- amorphous SiO2 surface with an OH density of 4.1 nm⁻², tricarbonyl(trimethylenemethane)ruthenium adsorbed on a full inhibitor layer of 1,2,4-triazole (bound by triazole + OH* → C2H2N3* + H2O; 3.4 per nm²), less one molecule per cell,, simulation cell cross-section 1.45 nm²: transition-state theory on rev-vdW-DF2//r2SCAN+rVV10 (remark: not checked against measurements; one patch of a glass that a learned potential made; the slab has a lower form; with estimated vibrations) Arrhenius desorption activation energy of the intact molecule at 250 °C 0.49 eV, log10 k_des (k_des in s⁻¹) for desorption of the intact molecule at 150 °C 11.6, log10 k_des (k_des in s⁻¹) for desorption of the intact molecule at 250 °C 12.8
- non-crystalline In-Zn oxide of metal composition In:Zn = 1:1, Zn atom (with a share of the trapped electrons; neighbours O at 1.93, 1.95 and 2.02 Å; nearest metal In at 2.64 Å; 2.88 Å from the defect) at interstitial H (charge -1; as a hydroxyl; nearest metals Zn at 2.4 Å, Zn at 2.6 Å, Zn at 2.7 Å, Zn at 2.7 Å and Zn at 2.9 Å): LAK on r2SCAN geometries (remark: such values missed their lab check; a learned potential made the glass; it may ionize in a larger cell; metals trap two of the electrons, and in HSE06 such forms are almost never as stable as charge +1; includes a lasting rearrangement of the glass) zinc-67 quadrupolar coupling C_Q 10.9 MHz, EFG tensor asymmetry 0.24